Simulation summary

compound	space group	case	functional	remark	result	experimental value
Ga3AlAs4	#23	neutral Al vacancy defect, biaxially strained by +0.5% in the (100) plane, supercell of 32 atoms, pure-element chemical potentials	optB88-vdW	doubtful: it includes the strain energy of another functional's geometry	ΔEf 3.3 eV	-
beta-GaSe	#194	ultrathin sheet, 2L	LDA	-	VBM depth below vacuum 5.7 eV	GaSe (phase not stated): ionisation energy = 5.4 eV
MnS2	#205	-	SCAN	-	DOS near EF (about ±0.4 eV) 0.135 states/eV per atom; DOS spin polarization near EF -85.68 %; maximum site-projected spin moment 1.143 Bohr magnetons	MnS2 (pyrite, Pa-3): ordered moment = 5 μB (for Mn)
Rb2GeS3	#12	Br substituting for S (site 1 of 3), 16.7% Br doping	rSCAN	-	total spin magnetic moment of the cell 1 Bohr magnetons; maximum site-projected spin moment 0.176 Bohr magnetons	-
CdSnAs2	#166	(11-20)-oriented surface, 7.9-Å-thick slab	LDA	-	γ_surf 0.7 J/m^2	-
Ti3CN2	P-3m1	neutral Ti vacancy (next to 6 N), 24-atom cell, from the pure elements	r2SCAN	-	ΔEf 4.0 eV	-
HgCd2S2Se	#156	(11-20)-oriented surface, 8.4-Å-thick slab	PBE+D3	-	VBM depth below vacuum 5.7 eV	-
scrutinyite-type SnO2	-	(001)-oriented surface, 5.3-Å-thick slab	PBE	doubtful: it includes the strain energy of another functional's geometry	γ_surf 1.2 J/m^2	-
Pt5NiGe3Si	Amm2	Sb substituting for Ge (7-fold site), 1 in 9	r2SCAN	-	DOS near EF (about ±0.4 eV) 0.375 states/eV per atom	-
SnGe3	Pmn21	neutral Ge vacancy (site 5 of 6), 32-atom cell	PBEsol+D3	-	theoretical energy gap between occupied and unoccupied states 0.000 eV	-
zinc blende BeS	-	As substituting for S, 6.25% As doping	PBEsol	doubtful	total spin magnetic moment of the cell 0.084 Bohr magnetons; maximum site-projected spin moment 0.018 Bohr magnetons	-
B2 ScAl	-	-	PBEsol	-	compression modulus 82 GPa	-
24R-SiC	-	In substituting for Si (site 6 of 8), 4.17% In doping	LDA	-	lattice parameter along the a axis 3.084 angstrom; c 60.69 angstrom; mean distance between the dopant and its 4 nearest neighbours 2.126 angstrom; per-atom volume change ΔV/V0 1.965 %	-
monoclinic Ag2Te	-	(001)-oriented surface, 11.4-Å-thick slab	PET-MAD-S 1.6 (machine-learned potential)	-	γ_surf 0.4 J/m^2	-
Si4CGe3	#38	neutral F interstitial, 32-atom simulation cell	PBEsol	-	maximum atomic displacement in the host lattice 0.965 angstrom	-
BiTaSe4	-	ultrathin sheet	PBEsol	-	electron work function 5.4 eV	-